Calculated properties

(0001)-oriented gallium monophosphide surface (space group R-3m), 6.4 Å thick layer / GGA-PBE / surface energy γ: 0.75 J/m^2 [expt.: GaP (F-43m): surface energy = 2 J/m² (single crystal, (111) face, indentation bend fracture)]
(11-20)-oriented α-germanium(II) telluride surface, 16.9 Å thick layer / GGA-PBE / surface energy γ: 0.25 J/m^2
(11-20)-oriented GaAlAsSb surface (space group P3m1), 4.2 Å thick layer / DFT-LDA (remark: doubtful: it includes the strain energy of another functional's geometry) / surface energy γ: 0.54 J/m^2
(001)-oriented orthorhombic lanthanum titanium trioxide surface, 8.3 Å thick layer / GGA-PBEsol / surface energy γ: 1.26 J/m^2